First-principles data

* NaS (P-1): HSE06 hybrid DFT computed bandgap energy 2.9 eV
* Cu3AsSe4 (I-42m, tetragonal): TM average DOS within approximately ±0.4 eV of the Fermi level 0.341 states/eV per atom
* Ba2HfS2Se2 (I4/mmm, tetragonal), +1.2% biaxial strain parallel to (001): HSE06 hybrid DFT volume 29 Å^3/atom
* LaCO (C2/m): DFT-LDA volume 16 Å^3/atom
* Ba2H2O2ClBr (P3m1, trigonal): HSE06 hybrid DFT computed bandgap energy 5.8 eV
* YSc3Al4Pb4 (Cm, monoclinic), same cell size and shape as YSc3Al4Ge4: r2SCAN meta-GGA average DOS within approximately ±0.4 eV of the Fermi level 0.314 states/eV per atom
* Ag3SF (R3): SevenNet-0 (machine-learned potential) (remark: without LO-TO splitting) highest optical phonon frequency at Γ 260 cm⁻¹
* InAl3Sb4 (I-42m), +1% biaxial strain in the (100) plane: r2SCAN meta-GGA minimum optical phonon frequency ω_min at the Γ point (imaginary modes negative) 60.81 cm⁻¹, mean electronic dielectric constant ε_∞ 11.22, long-wavelength refractive index n_∞ averaged over polarisation directions 3.349
* IrPd3Zn4 (P4/mmm, tetragonal): MACE-MPA-0 (machine-learned potential) minimum optical phonon frequency ω_min at the Γ point (imaginary modes negative) 64.18 cm⁻¹
* HfAg (P4/nmm, tetragonal): r2SCAN+rVV10+SOC average DOS within approximately ±0.4 eV of the Fermi level 0.487 states/eV per atom
* Ta2WTi3 (Amm2, orthorhombic): vdW-DF3-opt2 average DOS within approximately ±0.2 eV of the Fermi level 1.376 states/eV per atom
* HfAuAl (P-6m2): HSE06 hybrid DFT average DOS within approximately ±0.2 eV of the Fermi level 0.364 states/eV per atom, average Fermi velocity 6.705 10⁵ m/s, modulus of rigidity (Hill average) 76.02 GPa, aggregate Young's modulus Y (VRH) 193.6 GPa, elastic tensor component C11 265.2 GPa, elastic tensor component C12 103.4 GPa
* HfTi2S6 (P-31m, trigonal), -1.5% biaxial strain parallel to (0001): vdW-DF-cx volume 19 Å^3/atom
* KLi2LaP2 (P-3m1, trigonal): PET-OMat-S+D3(BJ) (machine-learned potential) enthalpy of formation -0.9 eV/atom
* Sr2PtAl (R3m, rhombohedral): rev-vdW-DF2 (remark: doubtful: it includes the strain energy of another functional's geometry) enthalpy of formation -0.6 eV/atom
* HfTiSe2Te2 (Pm, monoclinic), +1% biaxial strain parallel to (100): r2SCAN+D3(BJ) volume 27 Å^3/atom
* CaCd2Zn2S5 (R3m, rhombohedral): PET-OMAD-S (machine-learned potential) enthalpy of formation -0.9 eV/atom
* YClBr2 (C2/m, monoclinic), +2.25% biaxial strain parallel to (001): DD-r2SCANH computed smallest valence-to-conduction band gap at the same k-point 7.188 eV
* alpha-quartz SiO2 (P3221, trigonal), [0001] axis strained uniaxially by +1.5%: r2SCAN meta-GGA minimum optical phonon frequency ω_min at the Γ point (imaginary modes negative) 127.6 cm⁻¹, lattice thermal conductivity (κ_xx + κ_yy + κ_zz)/3 at room temperature 6.246 W m⁻¹ K⁻¹, lattice thermal conductivity perpendicular to the c axis at room temperature 4.924 W m⁻¹ K⁻¹, lattice contribution to the c-axis thermal conductivity at room temperature 8.889 W m⁻¹ K⁻¹, isotopically pure lattice thermal conductivity κ_pure at room temperature, averaged over x, y and z 6.260 W m⁻¹ K⁻¹; vs experimental value: unstrained SiO2 (quartz, P3121): thermal conductivity = 7.6 W/(m K) (293 K), thermal conductivity = 0.0621 W/(cm K) (single crystal, in the basal plane, 300 K, recommended values, high purity); unstrained SiO2 (α-quartz, P3121): thermal conductivity = 10.4 W/(m K) (single crystal, along c, 300 K)
* CaGeF6 (Fm-3m, cubic): HSE06 hybrid DFT enthalpy of formation -3.2 eV/atom
* VTaSi (P4/nmm, tetragonal): PET-OMAD-S (machine-learned potential) enthalpy of formation -0.2 eV/atom
* Ba2ReH7 (Cm, monoclinic), +0.8% biaxial strain parallel to (001): r2SCAN meta-GGA minimum optical phonon frequency ω_min at the Γ point (imaginary modes negative) -45.12 cm⁻¹, mean electronic dielectric constant ε_∞ 4.165, long-wavelength refractive index n_∞ averaged over polarisation directions 2.041
* Ni5Ag (P4/mmm, tetragonal): DFT (PBEsol) enthalpy of formation 0.1 eV/atom
* In2GaAlSe4 (C2, monoclinic), under biaxial strain of +4.5% in the (001) plane, other dimensions fixed: HSE06 hybrid DFT computed bandgap energy 2.2 eV
* BaRh2Sb2 (I4/mmm): DFT (PBEsol) minimum optical phonon frequency ω_min at the Γ point (imaginary modes negative) 81.87 cm⁻¹
* BaHgAsH (P4/nmm, tetragonal): DFT-LDA volume 21 Å^3/atom
* Ti3Pt4 (I4/mmm, tetragonal), [100] axis strained uniaxially by -1.6%: r2SCAN meta-GGA (remark: without LO-TO splitting) highest optical phonon frequency at Γ 271 cm⁻¹
* Cu2Al2SeTe3 (C2, monoclinic): DFT (PBEsol) volume 25 Å^3/atom
* CsRbBi2S4 (C2): HSE06 hybrid DFT computed bandgap energy 2.6 eV
* HgTe (F-43m), +2.4% biaxial strain in the (001) plane: Stillinger-Weber (force field) E(ε) − E(0) 5.597 meV atom⁻¹, average in-plane normal stress (+ tensile, − compressive) 1.091 GPa
* TeSeO6 (R32, rhombohedral), m/n superlattice, m = 2, n = 2: DFT (PBEsol) (remark: doubtful) mean electronic dielectric constant ε_∞ 6.564, lattice thermal conductivity (κ_xx + κ_yy + κ_zz)/3 at room temperature 26.24 W m⁻¹ K⁻¹, lattice thermal conductivity perpendicular to the c axis at room temperature 22.20 W m⁻¹ K⁻¹, lattice contribution to the c-axis thermal conductivity at room temperature 34.31 W m⁻¹ K⁻¹, isotopically pure lattice thermal conductivity κ_pure at room temperature, averaged over x, y and z 26.82 W m⁻¹ K⁻¹, long-wavelength refractive index n_∞ averaged over polarisation directions 2.562
* Cu2Al2S3Te (C2), +2.25% biaxial strain in the (100) plane, other dimensions held: DFT (PBEsol) (remark: doubtful) mean electronic dielectric constant ε_∞ 7.938, long-wavelength refractive index n_∞ averaged over polarisation directions 2.817